- marcasite-type ruthenium diphosphide(010) surface: r2SCAN+rVV10 surface energy 2.00 J/m²
- orthorhombic Th3CN2 in Immm: r²SCAN net moment 0.00 μB per atom
- InSe, doped with 10^17.2 cm⁻³ Cd, grown at 650 °C with anion share 0.7: VASP (PBEsol with hybrid band edges) log10 of the holes per cm³ 0.7691, log10 of the solubility per cm³ 18.61
- orthorhombic bismuth chloride in Cmc21: HSE06+D3 calculated least direct gap 4.10 eV, density 5.18 g/cm³ [experiment: BiCl3 (Pna21): density = 4.75 g/cm³ (given as specific gravity)]
- cubic Lu3CSb in Pm-3m: r²SCAN volume 21.0 Å³ per atom
- monoclinic ordered Rb0.25K0.75O in C2: r2SCAN+rVV10 net moment 0.00 μB per atom
- trigonal Si4BC4P in P3m1: r²SCAN net moment 0.00 μB per atom
- BaMo3P3 in P63/m, (10-10) surface: PBE surface energy 0.27 J/m²
- monoclinic hafnium tetrachloride in P2/c: HSE06 calculated band gap 5.19 eV
- hexagonal Th2Ir intermetallic in P6/mmm: r2SCAN+rVV10 density 12.26 g/cm³, energy above competing phases 261 meV/atom, cohesive energy 7.30 eV/atom, states at Fermi level 1.20 per eV per atom
- orthorhombic LaPd intermetallic in Cmcm: PBE energy of formation -0.81 eV per atom [experiment: formation enthalpy = -150 kJ/mol, or -0.79 eV/atom (298 K, high temperature calorimetry)]
- ZnTe grown in a hydrogen ambient (10^−1 bar, 825 °C, anion share 1) with Li at a doping level of 10^20.2 cm⁻³ and given a post-growth anneal at 500 °C: VASP (PBEsol with hybrid band edges) log10 of the holes per cm³ 18.53, log10 of the solubility per cm³ 20.74, supersaturation -0.0735 eV